DFT results

WC predicts that Fe2 Ta1 (space group Fd-3m) has a magnetic moment of 0.89 μB/atom.

r²SCAN predicts that YOs3B2 (space group P6/mmm) has a density of states within about 0.2 eV of the Fermi level of 0.533 states/eV per atom.

As measured, Ne (solid) at ambient pressure has a band gap of 21.58 eV (from exciton series limit, J=3/2). LDA predicts that Ne (space group Im-3m) (at 1.5 GPa) has a computed band gap of 11.76 eV.

r²SCAN predicts that Ir1 Sc3 Zn2 (space group I4/mmm) (biaxially strained by +2% in the (001) plane, cell otherwise fixed) has a mean distance to the nearest neighbour of 2.851 Å, a shortest distance from Ir to its first shell of neighbours of 2.829 Å and a longest distance from Ir to its first shell of neighbours of 2.893 Å.

In experiments on YSb (NaCl type, Fm-3m), the formation enthalpy is -50 kcal/mol. vdW-DF-cx gives CsCl-type YSb (space group Pm-3m) a formation energy of -0.90 eV/atom.

LAK predicts that Ni3 Ti1 (space group Pmmn) (external pressure of 5 GPa) (remark: doubtful: the average over energy may be far from the value at the Fermi level itself, and can even change the other way) has a density of states within about 0.2 eV of the Fermi level of 0.439 states/eV per atom.

TASK gives AuRhO2 (space group R-3m) an onset of strong absorption (10 per μm) of 1.654 eV, a reflectance at 589 nm of 39.08 %, a refractive index at 589 nm of 3.678, an extinction coefficient at 589 nm of 1.505, a refractive index at 193 nm of 1.675 and an extinction coefficient at 193 nm of 1.176.

MACE-MPA-0 (machine-learned potential) predicts that O4 Rb4 Si1 (space group P-1) (-3% strain along [100], no Poisson relaxation) has an energy relative to the unstrained cell of 3.852 meV/atom and a uniaxial stress, positive in tension of -2.063 GPa.

PET-OMat-S (machine-learned potential) gives Ag1 Pt1 Sr6 (space group P3) a bulk modulus of 17 GPa.

PET-MAD-S 1.6 (machine-learned potential) predicts that Hf1 Mo2 Si2 Zr1 (space group Pmn2_1) has a volume of 16.7 Å³/atom.

MACE-MPA-0 (machine-learned potential) predicts that Cu4 O6 Sn1 Zr1 (space group Cm) (remark: without LO-TO splitting) has a highest zone-center phonon of 621 cm-1.

v2-sregTM gives Co1 Mn4 Ni4 Pt1 (space group P4/m) (remark: not the ground state) a magnetic moment of 1.69 μB/atom.

r²SCAN predicts that TiAu2Zn (space group P4/mmm) has a magnetic moment of 0.28 μB/atom.

r²SCAN gives Al1 Ca1 La1 S4 (space group P2_1/m) a mean distance from the Ca site to its 8 nearest neighbours of 3.093 Å.

PET-MAD-S 1.6 (machine-learned potential) predicts that Au1 Nb1 Pd2 (space group R-3m) (in the VPd2Au lattice) has an elastic constant C44 of 44.74 GPa, a Poisson's ratio (Hill average) of 0.433, a longitudinal speed of sound in a polycrystal of 4.050 km/s, a transverse speed of sound in a polycrystal of 1.395 km/s and an elastic Debye temperature of 189.7 K.

GGA-PBEsol gives Mo4VCo5 (space group P4/mmm) a volume of 12.3 Å³/atom.

PET-OMat-S (machine-learned potential) gives Bi1 Co2 O6 Sb1 (space group R-3) a bulk modulus of 124 GPa.

HSE predicts that Ag1 Tl5 (space group P4/mmm) has a density of states within about 0.2 eV of the Fermi level of 0.442 states/eV per atom.

RPA@r2SCAN predicts that Hf1 N2 Ti1 (space group R-3m) (remark: doubtful: it includes the strain energy of another functional's geometry) has a formation energy of -1.76 eV/atom.

optB88-vdW predicts that In1 Sb1 Te2 (space group R3m) has a density of states within about 0.2 eV of the Fermi level of 0.062 states/eV per atom.

GGA-PBEsol predicts that Ag1 Au1 O2 Sr1 (space group C2/c) has an electron effective mass of 1.03 m_e.

r2SCAN+rVV10 predicts that Ge6SnTe8 (space group R-3) (+0.75% shear strain between [11-20] and [0001]) (remark: doubtful: the gap is so narrow that the bands may be crossed or inverted) has a computed smallest direct gap of 0.286 eV.

SOGGA predicts that Ba2 Ge1 O2 S2 (space group P2_1/m) (remark: doubtful: it includes the strain energy of another functional's geometry) has a formation energy of -2.02 eV/atom.

GFN1-xTB (tight binding) predicts that Mo2 S8 Sn1 Zr1 (space group P2/m) (external pressure of 4 GPa) has a computed band gap of 0.00 eV.